First-principles data

I5Na4Tl (space group Immm), (100)-oriented surface, t_film = 9.1 Å / r2SCAN+rVV10 / γ_surf: 0.29 J/m^2
MnPd4Cu4 (space group I4/mmm), (100) surface, 7.9 Å film / PBEsol / γ_surf: 2.05 J/m^2
Sn2Ge3SeTe4 (space group R3m), (11-20) surface, 4.3 Å film / r2SCAN / γ_surf: 0.20 J/m^2
FePt5 (space group P4/mmm), (110)-oriented surface, t_film = 7.7 Å / PET-OMat-S (machine-learned potential) / γ_surf: 1.99 J/m^2
ZrTiZnGa (space group I-4m2), (100) surface, 4.1 Å film / r2SCAN / γ_surf: 1.69 J/m^2
Al2Co3Cu (space group P3m1), (11-20)-oriented surface, t_film = 6.5 Å / PET-OMat-S (machine-learned potential) / γ_surf: 1.69 J/m^2
SrLaCuTe3 (space group P21/m), (010) surface, 8.7 Å film / vdW-DF-cx (remark: doubtful: it includes the strain energy of another functional's geometry) / γ_surf: 0.66 J/m^2
CGa2Nb3 (space group P4_132), (001)-oriented surface, t_film = 7.0 Å / r2SCAN / γ_surf: 2.55 J/m^2
BiNiTe (space group P3m1), (11-20)-oriented surface, t_film = 16.0 Å / HSE06 (remark: doubtful: it includes the strain energy of another functional's geometry) / γ_surf: 0.60 J/m^2
K2Pd3Te4 (space group Fmmm), (001)-oriented surface, t_film = 20.2 Å / MACE-MPA-0 (machine-learned potential) / γ_surf: 0.05 J/m^2
AsIn5Sb4 (space group Imm2), (100)-oriented surface, t_film = 9.1 Å / PBEsol / γ_surf: 0.44 J/m^2
Rb2NaMnO4 (space group P21/m), (010) surface, 8.9 Å film / PBEsol / γ_surf: 0.40 J/m^2